Computed values

When MnFeNi2 (space group Pmmm) is calculated with optB88-vdW (remark: doubtful: it includes the strain energy of another functional's geometry), the ΔE_f is 0.00 eV per atom. We ran PBE on HfOs₂ (space group P6₃/mmc, no. 194) and found that its ΔE_f is -0.39 eV per atom.